Cd3BeO4 [I-42m], temperature: 300 by GGA-PBEsol -> largest principal value of the PBEsol BTE lattice thermal conductivity tensor at 300 K 6.78 W/(m·K), PBEsol-BTE mean phonon thermal conductivity at 300 K neglecting phonon-isotope scattering 6.31 W/(m·K), four-phonon scattering fraction for heat-carrying phonons at 300 K (BTE, PBEsol) 11.8 %, MFP above which phonons contribute half of κL at 300 K from the Boltzmann transport equation with PBEsol 50.8 nm, a-axis lattice thermal conductivity at 300 K (BTE, PBEsol) 6.78 W/(m·K), κL along b at 300 K (BTE, PBEsol) 6.78 W/(m·K)
tetragonal Cu2MgSiTe4 [I-42m, #121], temperature: 300 by GGA-PBEsol -> largest principal value of the PBEsol BTE lattice thermal conductivity tensor at 300 K 5.27 W/(m·K), PBEsol-BTE mean phonon thermal conductivity at 300 K neglecting phonon-isotope scattering 4.97 W/(m·K), four-phonon scattering fraction for heat-carrying phonons at 300 K (BTE, PBEsol) 19.8 %, MFP above which phonons contribute half of κL at 300 K from the Boltzmann transport equation with PBEsol 85.7 nm, a-axis lattice thermal conductivity at 300 K (BTE, PBEsol) 5.27 W/(m·K), κL along b at 300 K (BTE, PBEsol) 5.27 W/(m·K)